With r²SCAN-D4//ωB97X-D3(BJ), we obtain for the gas-phase ion-pair formation e⁻ + MoCp2(OMe)2 → MoCp(OMe)2⁺ + Cp⁻ + e⁻ (remark: not checked against measurements) a thermochemical onset at 0 K of 6.29 eV.

Calculations on the process SbFCl2(g) + e⁻ → SbFCl(g) + Cl⁺(g) + 2e⁻ with r²SCAN-D4//ωB97X-D3(BJ) (remark: not checked against measurements) yield a thermochemical onset at 0 K of 16.55 eV.

Calculations on the loss of F⁻ from CHFBr2 on gas-phase electron attachment to leave neutral CHBr2 with B2GP-PLYP-D3(BJ)//ωB97X-D3(BJ) (remark: not checked against measurements) yield a thermochemical onset at 0 K of 1.15 eV.

Calculations on the ionizing electron–Al(SiH3)2 collision in the gas phase that yields the Al(SiH3) cation, a neutral SiH3 fragment and 2 free electrons with B2GP-PLYP-D3(BJ)//ωB97X-D3(BJ) (remark: not checked against measurements) yield a thermochemical onset at 0 K of 8.95 eV.